Calculated properties

compound  symmetry  case  method  remark  result
cubic CoSi2 (cobalt disilicide)  Fm-3m  diffusion of interstitial Os  RPBE on r2SCAN geometries  not checked against measurements  migration barrier in all three dimensions 2.50 eV; transition-state solution energy of Os, highest saddle, vs. elemental bulk Os 2.91 eV
HfB2  P6/mmm  Al migration by the vacancy mechanism, on Hf's site, paired with a vacancy of Hf  r2SCAN meta-GGA  not checked against measurements; an upper bound; a lower path may be missing; activation energies built on it missed their lab check  migration barrier within the (001) plane 5.38 eV; upper bound on the barrier to 3D long-range migration, E_m 8.99 eV; highest transition-state energy among the impurity hops, referenced to the ground-state impurity–vacancy complex 1.05 eV
hexagonal Hf (hafnium metal)  P63/mmc  Si diffusing by the vacancy mechanism, Hf-site substitutional–vacancy pair, vacancy also on the Hf site  r2SCAN meta-GGA  not checked against measurements  migration barrier within the (001) plane 1.05 eV; upper bound on the barrier to 3D long-range migration, E_m 1.23 eV; highest transition-state energy among the impurity hops, referenced to the ground-state impurity–vacancy complex 1.05 eV; vacancy–solute binding energy, positive for attraction 0.14 eV
RuSi  Pm-3m  Nb migration by the interstitial mechanism  PBEsol on r2SCAN geometries  not checked against measurements; a lower path may be missing  migration barrier within the (100) plane 2.30 eV; migration barrier in all three dimensions 2.33 eV; transition-state solution energy of Nb, highest saddle, vs. elemental bulk Nb 9.40 eV; direct interstitial hopping barrier (no intermediate substitutional configuration) 1.27 eV
Al3Sc  Pm-3m  Re migration by the vacancy mechanism, on Al's site, paired with a vacancy of Al  RPBE on r2SCAN geometries  not checked against measurements; activation energies built on it missed their lab check  migration barrier in all three dimensions 2.32 eV; highest transition-state energy among the impurity hops, referenced to the ground-state impurity–vacancy complex 2.32 eV
Si vacancy on the Si termination of C49-phase TiSi2(021)  -  lowest-energy surface reconstruction found within the (1×1) cell  RPBE  the same calculation in r2SCAN missed its lab check on pure metals' adatoms; its lowest form is 2 × Si vacancy plus Si adatom; may depend on the cell's size; uses lower magnetic states in which it wasn't relaxed  E_m (∥ [100]) 0.36 eV; sum of formation and migration energies for diffusion along [100], stoichiometric composition at 300 °C 0.74 eV; migration barrier along [100] relative to the lowest metastable state on the path 0.22 eV
cubic Mo3Al  Pm-3n  Ti diffusing by the vacancy mechanism, Mo-site substitutional–vacancy pair, vacancy also on the Mo site  optB86b-vdW on r2SCAN geometries  not checked against measurements; an upper bound; activation energies built on it missed their lab check  migration barrier in all three dimensions 3.36 eV; highest transition-state energy among the impurity hops, referenced to the ground-state impurity–vacancy complex 2.81 eV
diffusion of the interstitial N along the coincidence interface of Al3Sc(111) with Ta-terminated WC-type TaN(0001)  -  1:4 lattice match, 0° rotation, strains of -1.6% and -1.6% in TaN  DFT (PBEsol)  the same calculation in r2SCAN missed its lab check; an idealized interface  activation energy for migration along [10-1] 1.55 eV; activation energy for migration along [-12-1] 1.55 eV; lowest-direction migration energy relative to bulk 0.45 eV; migration barrier in the easiest direction minus the bulk's, plus the segregation energy -0.07 eV